Simulation summary

With rev-vdW-DF2, we obtain for the surface reaction CH3OH(ads) → CH3O(ads) + H(ads) on Cp-covered Ru(10-15) (1.8 Cp nm⁻²) (simulation cell of 1.69 nm² in the surface plane) (remark: this method missed its lab check on clean surfaces' barriers; any barrier to entering the layer is left out) a transition-state energy relative to the gas-phase reactant of -0.25 eV.
Calculations on the reaction MoCp(CO)2(NO)* → MoCp(CO)2* + NO* on Mo(321) precovered with 10.8 NH per nm² (simulation cell of 1.67 nm² in the surface plane) with optB88-vdW//rev-vdW-DF2 (remark: the same calculation in rev-vdW-DF2 missed its lab check on clean surfaces' barriers; the barrier may be far too high, as the path may not begin at the reactant's lowest pose; only an estimate, as no saddle converged) yield a transition-state energy relative to the gas-phase reactant of -0.59 eV.
With optB88-vdW//rev-vdW-DF2, we obtain for the reaction Ir(CH2CHCHCH2)(Cp)* → Ir(CH2CHCCH2)(Cp)* + H* on Ir(111) precovered with 5.6 CO per nm² (1.61 nm² cell) (remark: the same calculation in rev-vdW-DF2 missed its lab check on clean surfaces' barriers; the barrier may be too low, as DFT didn't follow the whole path; any barrier to entering the layer is left out; the saddle is mainly another motion than the bond's breaking) a transition-state energy relative to the gas-phase reactant of -0.80 eV.